According to optB88-vdW, TiNb [Pmmn, orthorhombic] has a density of states within about 0.4 eV of the Fermi energy of 1.652 states/eV per atom.

According to PBEsol+D3, SrMgSb [I4/mmm] (remark: doubtful: it includes the strain energy of another functional's geometry) has a ΔE$_f$ of -0.8 eV atom⁻¹.

At the DFT-r2SCAN level, LaNiSnN [P4/nmm] shows a ΔE$_f$ of -0.8 eV atom⁻¹.

At the DFT-HSE06 level, CdHgS2 [P4/nmm] (4 + 4 superlattice) shows a computed band gap of 0.0 eV.

At the DFT (LDA) level, Sr$_2$Ag$_4$ZnGe$_3$ [P$\bar{4}$m2, tetragonal] shows a density of states within about 0.4 eV of the Fermi energy of 0.441 states/eV per atom.

At the MACE-MPA-0 (machine-learned potential) level, YBiIn2O6 [P-6m2] (2 + 2 superlattice) shows a mean atomic volume of 15 A^3/atom.

According to DFT-PBEsol, Pb$_2$CdSnSe$_4$ [P2/m, monoclinic] has a computed band gap of 0.0 eV.

According to DFT-PBEsol, MoRuCo [P6$_3$/mmc, hexagonal] (remark: doubtful: two programs disagree under PBEsol) has an index of refraction n for 589 nm light of 5.167, an extinction coefficient k at 589 nm of 5.164 and an extinction coefficient k at 193 nm of 2.731.

At the DFT-PBEsol level, PdSn$_4$ [Ccce, orthorhombic] shows a density of states within about 0.4 eV of the Fermi energy of 0.385 states/eV per atom.

According to LDA+U, InBiV$_2$O$_8$ [I$\bar{4}$, tetragonal] (1 + 1 superlattice) has a directional harmonic mean hole mass ⟨1/m$_h$*⟩⁻¹ of 3.011 m0 and an optical transition energy (median) of 5.456 eV.

At the PET-OMat-S (machine-learned potential) level, SnMgSeTe [P63mc] shows a mean atomic volume of 32 A^3/atom.

According to PBEsol+DMFT, As1 Br2 Mo1 P1 W1 [P3m1] (m/n superlattice, m = 2, n = 2) has a computed band gap of 0.0 eV.

According to HSE12s, ZrPt [Cmcm] has a computed band gap of 0.0 eV. In experiments on ZrPt (Cmcm), the band gap is 0 eV (a metal, no gap).

At the DFT-HSE06 level, LaRuAl$_3$ [Pm$\bar{3}$m, cubic] (remark: doubtful: it includes the strain energy of another functional's geometry) shows a ΔE$_f$ of -0.7 eV atom⁻¹.

According to r²SCAN-L, HfZrAl [Amm2] (1 + 1 superlattice) (remark: doubtful: it includes the strain energy of another functional's geometry) has a ΔE$_f$ of -0.3 eV atom⁻¹.

At the MACE-MPA-0 (machine-learned potential) level, YLuBiO2 [Cmmm] (1 + 1 superlattice) shows a mean atomic volume of 20 A^3/atom.

According to DFT-HSE06, AgGa$_3$P$_2$Se$_2$ [P$\bar{4}$m2, tetragonal] has a ΔE$_f$ of -0.5 eV atom⁻¹.

According to DFT-r2SCAN, ordered Ba$_{0.5}$Sr$_{0.5}$S$_3$ [Pc, monoclinic] (2 + 2 superlattice) has a ΔE$_f$ of -1.2 eV atom⁻¹.

At the r²SCAN+rVV10 level, MgMnO₈W₂ [P2, monoclinic] (m/n superlattice, m = 1, n = 1) (remark: not the ground state) shows a ΔE$_f$ of -2.5 eV atom⁻¹.

According to vdW-DF-C09, Hf$_2$InC [R$\bar{3}$m, rhombohedral] has a density of states within about 0.4 eV of the Fermi energy of 0.280 states/eV per atom.

According to optB88-vdW, Mn$_2$CoNiSi$_2$ [Pmc2$_1$, orthorhombic] (1 + 1 superlattice) has a density of states within about 0.4 eV of the Fermi energy of 0.711 states/eV per atom, a degree of spin polarisation around E$_F$ of -11.76 % and a largest single-site spin moment (m$_{max}$) of 2.526 μB.

According to DFT-r2SCAN, Al$_3$SbTe$_2$ [I4/mmm, tetragonal] has a computed band gap of 0.0 eV.

According to DFT-r2SCAN, LaScAg2Cd2P4 [P3m1] (1 + 1 superlattice) has a m$_e$* of 0.51 m0.

At the v2-sregTM level, Co2AlSi2 [P-3m1] shows a density of states within about 0.4 eV of the Fermi energy of 0.337 states/eV per atom.